{"compound": "ligand-exchange equilibrium [MoO2F(OH)(H2O)2] + HF ⇌ [MoO2F2(H2O)2] + H2O in water", "method": "ωB97M-V/SMD//B3LYP-D4 with 12 explicit outer waters", "remark": "not checked against measurements, and ωB97M-V/SMD's mean absolute error on binding constants is 1.8 log units", "common logarithm of the reaction equilibrium constant at 25 °C": 2.3, "standard free energy of reaction (ΔG°_r, 25 °C) [kJ/mol]": -13.0}
{"compound": "reaction [Hf(OH)2(H2O)6]²⁺ + C2H2O4 ⇌ [Hf(C2O4)(H2O)6]²⁺ + 2 H2O in aqueous solution", "system": "ligand, in any protonation state: oxalate", "method": "ωB97M-V/SMD//B3LYP-D4 with no outer waters", "remark": "not checked against measurements, and ωB97M-V/SMD's mean absolute error on binding constants is 8.1 log units", "common logarithm of the reaction equilibrium constant at 25 °C": 12.0, "standard free energy of reaction (ΔG°_r, 25 °C) [kJ/mol]": -68.3}
{"compound": "the aqueous equilibrium [SiO2F(OH)]²⁻ + HF ⇌ [SiO2F2]²⁻ + H2O", "method": "ωB97M-V/SMD//B3LYP-D4 with 12 explicit outer waters", "remark": "not checked against measurements, and ωB97M-V/SMD's mean absolute error on binding constants is 1.8 log units", "common logarithm of the reaction equilibrium constant at 25 °C": 6.0, "standard free energy of reaction (ΔG°_r, 25 °C) [kJ/mol]": -34.3}
{"compound": "ligand-exchange equilibrium [Ru(HO2)(OH)3(H2O)2] + H2O2 ⇌ [Ru(HO2)2(OH)2(H2O)2] + H2O in water", "system": "ligand, in any protonation state: peroxide", "method": "PBE0-D3(BJ)/SMD//B3LYP-D4 with no outer waters", "remark": "not checked against measurements, and ωB97M-V/SMD's mean absolute error on binding constants is 8.1 log units", "common logarithm of the reaction equilibrium constant at 25 °C": 3.6}
{"compound": "binding of NH3 to [MoO(OH)3(H2O)] in water to give [MoO(NH3)(OH)3(H2O)]", "method": "ωB97M-V/SMD//B3LYP-D4 with 12 explicit outer waters", "remark": "not checked against measurements, and ωB97M-V/SMD's mean absolute error on binding constants is 1.8 log units", "common logarithm of the reaction equilibrium constant at 25 °C": 4.1, "standard free energy of reaction (ΔG°_r, 25 °C) [kJ/mol]": -23.2}
{"compound": "substitution equilibrium [Ge(OH)6]²⁻ + C3H4O4 ⇄ [Ge(C3H2O4)(OH)4]²⁻ + 2 H2O in aqueous medium", "system": "ligand, in any protonation state: malonate", "method": "r²SCAN-D4/SMD//B3LYP-D4 with 12 explicit outer waters", "remark": "not checked against measurements, and ωB97M-V/SMD's mean absolute error on binding constants is 1.8 log units; a species often fell apart among outer waters", "common logarithm of the reaction equilibrium constant at 25 °C": 8.6}
{"compound": "aqueous equilibrium [AsO2(HO2)2]⁻ + H2O2 + H2O ⇌ [As(HO2)3(OH)3]⁻", "system": "ligand, in any protonation state: peroxide", "method": "LC-ωPBE-D3(BJ)/SMD//B3LYP-D4 with no outer waters", "remark": "not checked against measurements, and ωB97M-V/SMD's mean absolute error on binding constants is 8.1 log units", "common logarithm of the reaction equilibrium constant at 25 °C": -4.5}
{"compound": "ligand-exchange equilibrium [Si(OH)4] + C7H6O3 ⇌ [Si(C7H5O3)(OH)3] + H2O in water", "system": "ligand, in any protonation state: salicylate", "method": "ωB97M-V/C-PCM//B3LYP-D4 with no outer waters", "remark": "not checked against measurements, and ωB97M-V/SMD's mean absolute error on binding constants is 8.1 log units", "common logarithm of the reaction equilibrium constant at 25 °C": -3.2}
{"compound": "the aqueous equilibrium [Ti(OH)4(H2O)2] + Br⁻ + H⁺ ⇌ [TiBr(OH)3(H2O)2] + H2O", "method": "ωB97M-V/C-PCM//B3LYP-D4 with no outer waters and a literature proton hydration energy", "remark": "not checked against measurements, and ωB97M-V/SMD's mean absolute error on binding constants is 8.1 log units", "common logarithm of the reaction equilibrium constant at 25 °C": 2.8}
{"compound": "ligand exchange between [TiO(C2O4)(OH)2]²⁻ and C2H2O4 in water (yielding [Ti(C2O4)2(OH)2]²⁻ + H2O)", "system": "ligand, in any protonation state: oxalate", "method": "PBE0-D3(BJ)/SMD//B3LYP-D4 with 12 explicit outer waters", "remark": "not checked against measurements, and ωB97M-V/SMD's mean absolute error on binding constants is 1.8 log units", "common logarithm of the reaction equilibrium constant at 25 °C": 13.0}
{"compound": "ligand-exchange equilibrium [NbO(OH)3(H2O)2] + H3PO4 ⇌ [NbO(H2PO4)(OH)2(H2O)2] + H2O in water", "system": "ligand, in any protonation state: phosphate", "method": "PBE0-D3(BJ)/SMD//B3LYP-D4 with 12 explicit outer waters", "remark": "not checked against measurements, and ωB97M-V/SMD's mean absolute error on binding constants is 1.8 log units", "common logarithm of the reaction equilibrium constant at 25 °C": 3.3}
{"compound": "the aqueous equilibrium [SnCl(OH)3(H2O)2] + Cl⁻ + H⁺ ⇌ [SnCl2(OH)2(H2O)2] + H2O", "method": "ωB97M-V/C-PCM//B3LYP-D4 with no outer waters and a literature proton hydration energy", "remark": "not checked against measurements, and ωB97M-V/SMD's mean absolute error on binding constants is 8.1 log units", "common logarithm of the reaction equilibrium constant at 25 °C": 3.3}
{"compound": "reaction [Zr(OH)2(H2O)6]²⁺ + C2H2O4 ⇌ [Zr(C2O4)(H2O)6]²⁺ + 2 H2O in aqueous solution", "system": "ligand, in any protonation state: oxalate", "method": "ωB97M-V/SMD//B3LYP-D4 with 12 explicit outer waters plus a DLPNO-CCSD(T) correction found without them", "remark": "not checked against measurements, and ωB97M-V/SMD's mean absolute error on binding constants is 1.8 log units", "common logarithm of the reaction equilibrium constant at 25 °C": 10.3}
{"compound": "aqueous equilibrium [SiO(OH)3]⁻ + HF ⇌ [SiF(OH)4]⁻", "method": "ωB97M-V/SMD//B3LYP-D4 with 12 explicit outer waters plus a DLPNO-CCSD(T) correction found without them", "remark": "not checked against measurements, and ωB97M-V/SMD's mean absolute error on binding constants is 1.8 log units", "common logarithm of the reaction equilibrium constant at 25 °C": 3.2}
{"compound": "ligand exchange [Zr(OH)4(H2O)2] + C2F3O2⁻ + H⁺ → [Zr(C2F3O2)(OH)3(H2O)2] + H2O in water", "system": "ligand, in any protonation state: trifluoroacetate", "method": "ωB97M-V/SMD//B3LYP-D4 with no outer waters and a literature proton hydration energy", "remark": "not checked against measurements, and ωB97M-V/SMD's mean absolute error on binding constants is 8.1 log units", "common logarithm of the reaction equilibrium constant at 25 °C": 5.7, "standard free energy of reaction (ΔG°_r, 25 °C) [kJ/mol]": -32.7}
{"compound": "ligand-exchange equilibrium [SiF(OH)3] + HF ⇌ [SiF2(OH)2] + H2O in water", "method": "LC-ωPBE-D3(BJ)/SMD//B3LYP-D4 with no outer waters", "remark": "not checked against measurements, and ωB97M-V/SMD's mean absolute error on binding constants is 8.1 log units", "common logarithm of the reaction equilibrium constant at 25 °C": 4.5}